With ωB97X-D3(BJ), we obtain for the gas-phase reaction MoO2Br2 + SiH(OSiH3)3 → Mo(OSi(OSiH3)3)(OH)Br2 (second reactant: a molecular model of a hydride; surface modeled: silica) (remark: the new group bends back onto the metal, which a surface may not allow) a separation in the product of the hydrogen and silicon atoms whose bond was cleaved of 4.48 angstrom, a Mayer bond order of the broken H-Si bond in the product of 0.00, a H–O internuclear separation for the product's new bond of 0.97 angstrom, a MBO(H–O) for the new bond in the product of 0.92, a Si–O internuclear separation for the product's new bond of 1.63 angstrom and a MBO(Si–O) for the new bond in the product of 1.21.

Calculations on the first-order saddle point on the gas-phase addition pathway from VOCl3 + SiH4 to V(SiH3)(OH)Cl3 (on the singlet surface) with ωB97X-D3(BJ) yield a breaking H–Si bond length of 1.90 angstrom, a H-Si Mayer bond order (breaking bond) of 0.24, a V-Si distance (forming bond) of 2.62 angstrom, a Mayer bond order (MBO) of the V–Si bond being formed of 0.66, a H-O distance (forming bond) of 1.27 angstrom and a Mayer bond order (MBO) of the H–O bond being formed of 0.41.

With ωB97X-D3(BJ), we obtain for the gas-phase reaction CoCp(CO) + SiH(OSiH3)3 → CoH(Si(OSiH3)3)Cp(CO) (second reactant: a molecular model of a hydride; surface modeled: silica) (remark: the bond is only partly broken in the product) a separation in the product of the hydrogen and silicon atoms whose bond was cleaved of 1.95 angstrom, a Mayer bond order of the broken H-Si bond in the product of 0.26, a Co–H internuclear separation for the product's new bond of 1.47 angstrom, a MBO(Co–H) for the new bond in the product of 0.65, a Co–Si internuclear separation for the product's new bond of 2.17 angstrom and a MBO(Co–Si) for the new bond in the product of 0.78.

Calculations on the first-order saddle point on the gas-phase addition pathway from WO2Cl2 + SiH4 to WO(SiH3)(OH)Cl2 (on the singlet surface) with ωB97X-D3(BJ) yield a breaking H–Si bond length of 1.88 angstrom, a H-Si Mayer bond order (breaking bond) of 0.30, a W-Si distance (forming bond) of 2.74 angstrom, a Mayer bond order (MBO) of the W–Si bond being formed of 0.62, a H-O distance (forming bond) of 1.27 angstrom and a Mayer bond order (MBO) of the H–O bond being formed of 0.39.